r2SCAN on HSE06 geometries predicts that a S_Si center in 4H-SiC (4H polytype, charge -1, spin 1/2, on the quasi-cubic site of Si, about Cs symmetry, nucleus: S with 3 C at 1.87 to 1.92 Å, part of the defect, 1.91 Å from the atom with the most spin) has a ³³S nuclear quadrupole coupling constant of 46.4 MHz and a spin density integrated over the atom's Voronoi cell of 0.142 electrons.

hybrid DFT (HSE06) gives a Gd_Bi center in rhombohedral Bi2Te3 a shortest Gd–Te bond length, q = 0 of 3.12 Å and a distance of the Gd atom from the lattice site, charge 0 of 0.15 Å.

LAK on r2SCAN geometries predicts that an O atom (bonded to 3 In and 1 Ga; 3.49 Å from the defect) at an O vacancy (charge 0; the missing O was bonded to 4 In; nearest metals In at 1.5 Å, In at 2.2 Å, In at 2.2 Å, In at 2.5 Å and In at 3.7 Å) in amorphous In-Ga oxide (In:Ga = 3:1) (remark: such values missed their lab check; a learned potential made the glass; the sign means little, as η is near 1) has a ¹⁷O QCC (C_Q) of 1.55 MHz.

DFT (r2SCAN) gives Ta on Hf's site next to interstitial O in HfZrO4 (Pc) (polar orthorhombic phase, Hf and Zr in alternate (001) planes, charge +1, on the O site with 2 Zr at 2.04 to 2.16 Å and 1 Hf at 2.13 Å) a net Bader charge of one zirconium atom located 2.7 Å from the centre of the defect of 2.66 e, a net Bader charge of one zirconium atom located 2.9 Å from the centre of the defect of 2.67 e, an O Bader charge averaged over 2 atoms located 3.2 Å from the center of the defect of -1.31 e, a net Bader charge of one oxygen atom located 3.3 Å from the centre of the defect of -1.34 e, a net Bader charge of one oxygen atom located 3.4 Å from the centre of the defect of -1.31 e and a net Bader charge of one hafnium atom located 3.5 Å from the centre of the defect of 2.68 e.